crystal; system; method; remark; result
reduced-density amorphous InGaZnO4 (ρ = 5.53 g cm⁻³); "O atom (bonded to 3 In; 3.11 Å from the defect) at an O vacancy (charge 0; the missing O was bonded to 2 In and 2 Ga; nearest metals Ga at 1.7 Å, In at 1.8 Å, In at 2.4 Å, Ga at 2.5 Å and In at 3.3 Å)"; r2SCAN meta-GGA; "such values missed their lab check; a learned potential made the glass"; "oxygen-17 quadrupolar coupling C_Q 4.48 MHz; asymmetry parameter η of the electric field gradient tensor 0.20"
amorphous In-Zn-O with In:Zn = 1:3; "O atom (bonded to 1 In and 3 Zn; 3.95 Å from the defect) at interstitial H (charge +1; as a hydroxyl; nearest metals Zn at 2.4 Å, Zn at 2.5 Å, Zn at 2.5 Å, Zn at 2.5 Å and In at 2.6 Å)"; r2SCAN meta-GGA; "such values missed their lab check; a learned potential made the glass"; "oxygen-17 quadrupolar coupling C_Q 1.74 MHz; asymmetry parameter η of the electric field gradient tensor 0.70"
amorphous In-Ga-Zn oxide (In:Ga:Zn = 5:1:3); "O atom (bonded to 2 In, 1 Ga and 1 Zn; 3.95 Å from the defect) at interstitial H (charge -1; as H on metal; nearest metals In at 1.9 Å, In at 1.9 Å, In at 2.5 Å, In at 2.8 Å and Zn at 3.3 Å)"; HSE06 on r²SCAN geometries; "such values missed their lab check; a learned potential made the glass; usually not the lowest form at this charge"; oxygen-17 quadrupolar coupling C_Q -2.86 MHz
a-In–Ga–Zn–O with cation ratio In:Ga:Zn = 2:1:2; O atom (bonded to 2 Ga and 2 Zn at 1.85 to 2.36 Å), quenched sample no. 3, free of defects; r²SCAN with semicore states; "such values missed their lab check; a learned potential made the glass"; oxygen-17 quadrupolar coupling C_Q 2.61 MHz
amorphous In-Ga-O with In:Ga = 3:1; "O atom (bonded to 1 In and 2 Ga; 2.84 Å from the defect) at an O vacancy holding one H (charge +1; as H on metal; the missing O was bonded to 3 In and 1 Ga; nearest metals Ga at 1.7 Å, In at 2.2 Å, In at 2.5 Å, Ga at 3.3 Å and In at 3.4 Å)"; r2SCAN meta-GGA; "such values missed their lab check; a learned potential made the glass"; "oxygen-17 quadrupolar coupling C_Q 5.42 MHz; asymmetry parameter η of the electric field gradient tensor 0.34"
a-In–Ga–Zn–O with cation ratio In:Ga:Zn = 2:1:1; O atom (bonded to 2 In, 1 Ga and 1 Zn at 1.87 to 2.43 Å), quenched sample no. 3, free of defects; r²SCAN with semicore states; "such values missed their lab check; a learned potential made the glass"; oxygen-17 quadrupolar coupling C_Q -2.73 MHz
a-In–Ga–Zn–O with cation ratio In:Ga:Zn = 10:1:1; "O atom (bonded to 3 In and 1 Zn; 3.06 Å from the defect) at interstitial H (charge -1; as H on metal; nearest metals In at 1.7 Å, In at 2.2 Å, Zn at 2.3 Å, Zn at 3.4 Å and In at 3.5 Å)"; r2SCAN meta-GGA; "such values missed their lab check; a learned potential made the glass; usually not the lowest form at this charge; includes a lasting rearrangement of the glass"; "oxygen-17 quadrupolar coupling C_Q 3.84 MHz; asymmetry parameter η of the electric field gradient tensor 0.42"
a-In–Ga–Zn–O with cation ratio In:Ga:Zn = 1:1:4; "O atom (bonded to 1 Ga and 3 Zn; 2.87 Å from the defect) at an O vacancy holding one H (charge -1; as H on metal; the missing O was bonded to 1 In and 3 Zn; nearest metals Zn at 1.6 Å, Zn at 1.8 Å, In at 2.0 Å, Zn at 2.1 Å and Zn at 3.5 Å)"; r2SCAN meta-GGA; "such values missed their lab check; a learned potential made the glass; it may ionize in a larger cell; metals trap two of the electrons, and in HSE06 such forms are almost never as stable as charge +1"; "oxygen-17 quadrupolar coupling C_Q -2.72 MHz; asymmetry parameter η of the electric field gradient tensor 0.21"
amorphous In-Ga-O with In:Ga = 1:1; O atom (bonded to 2 In and 2 Ga at 1.91 to 2.29 Å), quenched sample no. 1, free of defects; LAK on r²SCAN geometries; "such values missed their lab check; a learned potential made the glass"; oxygen-17 quadrupolar coupling C_Q -2.63 MHz
a-In–Ga–Zn–O with cation ratio In:Ga:Zn = 1:1:2; "O atom (bonded to 2 Ga and 1 Zn; 2.66 Å from the defect) at an O vacancy (charge 0; the missing O was bonded to 1 Ga and 3 Zn; nearest metals Ga at 1.4 Å, Zn at 1.7 Å, Zn at 2.0 Å, Zn at 2.2 Å and In at 2.9 Å)"; HSE06 on r²SCAN geometries; "such values missed their lab check; a learned potential made the glass"; oxygen-17 quadrupolar coupling C_Q 5.78 MHz
amorphous Ga-Zn oxide (Ga:Zn = 1:2); "O atom (bonded to 4 Zn; 2.89 Å from the defect) at an O vacancy holding two H (charge 0; as two H on metals; the missing O was bonded to 1 Ga and 3 Zn; nearest metals Zn at 1.6 Å, Ga at 1.9 Å, Zn at 1.9 Å, Zn at 3.0 Å and Zn at 3.2 Å)"; LAK on r²SCAN geometries; "such values missed their lab check; a learned potential made the glass"; oxygen-17 quadrupolar coupling C_Q 2.34 MHz
a-In–Ga–Zn–O with cation ratio In:Ga:Zn = 4:2:3; "O atom (bonded to 3 In; 3.87 Å from the defect) at interstitial H (charge -1; as H on metal; nearest metals In at 1.7 Å, In at 2.4 Å, In at 3.1 Å, Zn at 3.3 Å and Zn at 3.6 Å)"; r2SCAN meta-GGA; "such values missed their lab check; a learned potential made the glass; usually not the lowest form at this charge"; "oxygen-17 quadrupolar coupling C_Q 4.33 MHz; asymmetry parameter η of the electric field gradient tensor 0.47"
a-In–Ga–Zn–O with cation ratio In:Ga:Zn = 4:1:1; "O atom (bonded to 3 In and 1 Zn; 2.88 Å from the defect) at interstitial H (charge +1; as a hydroxyl; nearest metals Zn at 2.2 Å, Zn at 2.3 Å, In at 2.7 Å, In at 2.7 Å and In at 2.8 Å)"; LAK on r²SCAN geometries; "such values missed their lab check; a learned potential made the glass; includes a lasting rearrangement of the glass; the sign means little, as η is near 1"; oxygen-17 quadrupolar coupling C_Q -2.00 MHz
a-In–Ga–Zn–O with cation ratio In:Ga:Zn = 3:1:2; "O atom (bonded to 2 In and 2 Zn; to 1 In, 1 Ga and 2 Zn without the defect; 3.48 Å from the defect) at interstitial H (charge -1; as a hydroxyl; nearest metals In at 2.6 Å, In at 2.6 Å, Ga at 2.7 Å, Zn at 2.8 Å and In at 3.1 Å)"; HSE06 on r²SCAN geometries; "such values missed their lab check; a learned potential made the glass; it may ionize in a larger cell; metals trap two of the electrons, and in HSE06 such forms are almost never as stable as charge +1"; oxygen-17 quadrupolar coupling C_Q 3.23 MHz
a-In–Ga–Zn–O with cation ratio In:Ga:Zn = 5:1:6; O atom (bonded to 4 In at 2.13 to 2.35 Å), quenched sample no. 2, free of defects; r²SCAN with semicore states; "such values missed their lab check; a learned potential made the glass"; oxygen-17 quadrupolar coupling C_Q -1.11 MHz
amorphous In-Zn-O with In:Zn = 1:2; "O atom (bonded to 1 In and 4 Zn; to 1 In and 3 Zn without the defect; 3.25 Å from the defect) at interstitial H (charge -1; as a hydroxyl; nearest metals Zn at 2.3 Å, Zn at 2.6 Å, Zn at 2.6 Å, Zn at 2.6 Å and Zn at 2.7 Å)"; r2SCAN meta-GGA; "such values missed their lab check; a learned potential made the glass; it may ionize in a larger cell; metals trap two of the electrons, and in HSE06 such forms are almost never as stable as charge +1; the sign means little, as η is near 1"; "oxygen-17 quadrupolar coupling C_Q 2.21 MHz; asymmetry parameter η of the electric field gradient tensor 0.98"